Calculated properties

We ran PBE0-D3(BJ)//ωB97X-D3(BJ) on the gas-phase dissociation TeO2F → TeOF + O (remark: not checked against measurements) and found that its dissociation energy at 0 K is 2.47 eV.
When free-standing puckered SnSe ML with Sb at one Sn site is calculated with r2SCAN+rVV10 + SOC (remark: the same atoms are lower as another defect; an unsure charge correction; such values missed their lab check), the (−/2−) CTL above the VBM is 1.77 eV, the (−/2−) CTL below the CBM is -0.47 eV and the charge-state transition energy E(-1/-2) on the absolute vacuum scale is -2.88 eV.
We ran r2SCAN+rVV10 on ZrO2 in the monoclinic P21/c phase with Ge on 12.5% of cation sites, the dopants occupying adjacent cation planes in turn, planes perpendicular to the polar-phase b axis (supercell of Zr28Ge4O64, σij = 0 for all components) (remark: the monoclinic phase is strongly distorted) and found that its density is 5.818 g/cc and its effective polar-mode frequency is 349 1/cm.
When gaseous NEtMe2 (name: ethyldimethylamine) is calculated with ωB97M-V//ωB97X-D3(BJ), the change in cation energy upon geometry optimization from the neutral structure is -0.72 eV.
We ran ωB97M-V/C-PCM//B3LYP-D4 on the reaction producing GaF2(OH)(H2O) plus Ga(OH)3(H2O) from Ga(OH)2(OGaF2(H2O))(H2O) and H2O in aqueous medium (1 mol dm⁻³ in pure water, undissociated forms, no explicit solvent) (remark: checked against only a few measurements) and found that its free-energy change ΔG from reactants to products at 25 °C is 43.4 kJ mol⁻¹.
When the etch step F2(g) → F (on a further H) + F (on a further N), with the surface's N-H parted, which frees HF (the first reaction of F2 near the Si-N back bond of (*N)3SiF) on amorphous Si3N4 with 4.3 F and 4.3 NH per nm² (at a site with one N that starts bonded to Si at 1.74, Si at 1.77 and Si at 1.79 Å, 1.16 nm² cell) is calculated with RPBE//r2SCAN+rVV10 (remark: not checked against measurements; its edge-sharing tetrahedra may be unusually reactive; one patch of a glass that a learned potential made; one site of one small amorphous model; the surface is metastable, as it has a lower form), the ΔE_rxn from isolated reactants to product is -1.42 eV.
When Ag on Ge's site in GeSi3 (P-4m2) (an ordered alloy) is calculated with DD-RSH-CAM, the shortest Ag–Si separation, defect charge +1 is 2.47 Å, the distance of the Ag atom from the lattice site, charge +1 is 0.04 Å, the shortest Ag–Si separation, defect charge 0 is 2.45 Å, the distance of the Ag atom from the lattice site, charge 0 is 0.01 Å, the shortest Ag–Si separation, defect charge -1 is 2.42 Å and the distance of the Ag atom from the lattice site, charge -1 is 0.05 Å.
We ran PBE0-D3(BJ)/SMD//B3LYP-D4 on the cleavage of the Ge–Si bond by HCl in water for the Ge(SiH3)(OH)2-SiH3 cluster model of SiGe (3 extra explicit H2O, [preassociated etchant] = 1 M, direct route, no adduct) (remark: this method missed its lab check; in ωB97M-V/SMD it lies below a neighboring minimum, so is no barrier from that side) and found that its Gibbs free energy of TS2 (2 H transfers) relative to the separated reactants at 25 °C is 123.2 kJ mol⁻¹.
We ran HSE06-D3(BJ)//r2SCAN+rVV10 on the etch step (*Si)(*SiF)SiF2 + HF(g) → (*SiF)SiF3 + *SiH (HF breaking the Si-Si back bond; once the site has reacted with 1 F2) on F-covered Si(110) with one adatom bound to each topmost Si (simulation box with 1.25 nm² in-plane area) (remark: its k-points omit Γ, so the gap may be too wide) and found that its calculated band gap of the thin slab before the reaction step, including surface states is 2.45 eV, its slab HOMO energy vs. vacuum before the reaction step is -7.44 eV, its E_LUMO − E_vac of the slab before reaction is -4.99 eV and its calculated post-reaction thin-slab bandgap (products adsorbed, surface states included) is 2.47 eV.
We ran HSE06 on r2SCAN geometries on an O atom (bonded to 2 In and 1 Zn; 3.33 Å from the defect) at interstitial H (charge -1; as H on metal; nearest metals In at 1.7 Å, Ga at 2.4 Å, In at 2.6 Å, In at 3.1 Å and In at 3.2 Å) in non-crystalline InGaZnO4 (remark: such values missed their lab check; a learned potential made the glass; usually not the lowest form at this charge) and found that its nuclear quadrupole coupling constant C_Q of ¹⁷O is 5.19 MHz.
We ran r2SCAN+rVV10 on the reaction Si-H* + SiMe3(NMe2) → Si-SiMe3* + HNMe2 (ligand exchange on a hydrogen-ended surface) on Si0.5Ge0.5 (100) (2x1, H termination, 1 H/dimer atom) (slab model with a 1.22 nm² lateral cell) (remark: one random arrangement of the alloy) and found that its length of the newly formed Si-Si bond in the product is 2.36 Å.
When aqueous [Co(C5H7O2)(H2O)4]²⁺ (octahedral, quintet, ligand bound by 2 carbonyl O; ligand, in any protonation state: acetylacetonate) is calculated with B3LYP-D4/C-PCM with no outer waters (remark: a ligand is largely a radical, so the oxidation state is only formal), the bond length from Co to the ligand's carbonyl O is 2.071 Å, the d_min(Co–OH2) is 2.103 Å and the max. cobalt–water bond length r(Co–Ow) is 2.122 Å.